Q: What does GGA-PBEsol give for SrCaNH (R3m, rhombohedral)?
A: The volume is 17.3 Å³/atom.